crystal  symmetry  case  functional  result
Ge4RuP4  #1  -1.5% uniaxial strain along [100]  HSE  calculated direct band gap 1.902 eV; strain energy per atom 2.055 meV atom⁻¹; uniaxial stress (tension positive) -2.396 GPa
In3GaN4  #166  at 2.5 GPa  HSE  calculated direct band gap 1.642 eV